Task: estimate the SG4 result for InO in I4/mmm.
Answer: calculated band-gap energy 0.58 eV

Q: What does GGA-PBEsol give for 1T-SiTe2 in P-3m1?
A: The calculated band-gap energy is 0.00 eV.

Q: What does GGA-PBEsol give for Ba3FeC4 in P-1?
A: The calculated band-gap energy is 0.00 eV.

Task: estimate the HSE result for Zn2Al3 in P-3m1.
Answer: calculated band-gap energy 0.00 eV

Task: estimate the HSE result for a (110)-oriented film of RuCo2Al (thickness ≈ 8 Å, Pt substituted for the outermost Al).
Answer: calculated band-gap energy 0.00 eV

Q: What does HSE give for AgCu2Al4 in R-3m?
A: The calculated band-gap energy is 0.00 eV.

Q: What does TM give for MgYSc in P4/nmm?
A: The calculated band-gap energy is 0.00 eV.

Q: What does HSE give for the (10-11) facet of Ta7Cr6 in R-3m (8.4 Å thin film)?
A: The calculated band-gap energy is 0.00 eV.

Q: What does GGA-PBEsol give for ordered Ba0.5Sr0.5Ta0.5Nb0.5O3 in F-43m?
A: The calculated band-gap energy is 0.00 eV.

Q: What does TPSS give for YbAgGe in P-62m (remark: 4f levels left out)?
A: The calculated band-gap energy is 0.00 eV.
In experiments on it, the band gap is 0 eV (ZrNiAl type, a metal, no gap).

Q: What does r²SCAN give for MgRuIrGe in F-43m?
A: The calculated band-gap energy is 0.00 eV.

Q: What does HSE give for the (11-20) facet of YHfN2 in R-3m (4.9 Å thin film)?
A: The calculated band-gap energy is 0.00 eV.